At the PET-OMat-S (machine-learned potential) level, Cu6InSn (No. 225) shows an isotropic aggregate VP of 4.072 km/s, a polycrystalline transverse sound velocity of 1.884 km/s and a θD from elastic constants of 259.6 K.
At the EAM (force field) level, Ta3Pd (No. 223) shows an isotropic aggregate VP of 4.064 km/s, a polycrystalline transverse sound velocity of 1.813 km/s and a θD from elastic constants of 230.9 K.
At the GGA-PBEsol level, Fe2As2O7 (No. 12) shows an isotropic aggregate VP of 6.169 km/s, a polycrystalline transverse sound velocity of 2.711 km/s and a θD from elastic constants of 398.7 K.
According to GGA-PBEsol, Y3Au2 (Cmmm) has an isotropic aggregate VP of 3.221 km/s, a polycrystalline transverse sound velocity of 1.517 km/s and a θD from elastic constants of 172.3 K.
At the GGA-PBEsol level, Cs2Pb2BrCl5 (No. 8) shows an isotropic aggregate VP of 2.521 km/s, a polycrystalline transverse sound velocity of 1.272 km/s and a θD from elastic constants of 131.4 K.
At the PET-OMAD-S (machine-learned potential) level, tungsten triselenide (No. 204) shows an isotropic aggregate VP of 4.103 km/s, a polycrystalline transverse sound velocity of 2.334 km/s and a θD from elastic constants of 276.0 K.
According to GGA-PBEsol, K2YBiSe3S (No. 6) has an isotropic aggregate VP of 3.843 km/s, a polycrystalline transverse sound velocity of 2.225 km/s and a θD from elastic constants of 241.6 K.
At the GGA-PBEsol level, WAg2Cu (No. 123) shows an isotropic aggregate VP of 4.420 km/s, a polycrystalline transverse sound velocity of 2.074 km/s and a θD from elastic constants of 282.2 K.
At the GGA-PBEsol level, Zr4Ti3NbGe4 (No. 121) shows an isotropic aggregate VP of 5.710 km/s, a polycrystalline transverse sound velocity of 3.011 km/s and a θD from elastic constants of 384.1 K.
At the GGA-PBEsol level, ScInZn2Rh2O8 (No. 12) shows an isotropic aggregate VP of 6.155 km/s, a polycrystalline transverse sound velocity of 2.939 km/s and a θD from elastic constants of 436.7 K.
According to GGA-PBEsol, Ta2VMnCo2 (No. 12) has an isotropic aggregate VP of 5.627 km/s, a polycrystalline transverse sound velocity of 2.978 km/s and a θD from elastic constants of 422.6 K.
According to GGA-PBEsol, InGaAlAs3 (No. 44) has an isotropic aggregate VP of 4.763 km/s, a polycrystalline transverse sound velocity of 2.668 km/s and a θD from elastic constants of 304.6 K.